formula & space group & functional & net moment [μB per atom] \\
\hline
Li3La2As3 & P63/mcm & r2SCAN+rVV10 & 0.0 \\
Sr4Ru7Sb8 & C2/m & SCAN & 0.0 \\
Ca2WTeO8 & P2 & r²SCAN & 0.0 \\
WSi$_2$P$_2$ & P6$_3$/mmc & r²SCAN & 0.0 \\